{"compound": "CdSn3O4", "space_group": "I4mm", "method": "HSE06+D3", "volume per atom [Å^3/atom]": 16.8}
{"compound": "ScZrSnN", "space_group": "P-6m2", "method": "GGA-PBEsol", "volume per atom [Å^3/atom]": 16.7}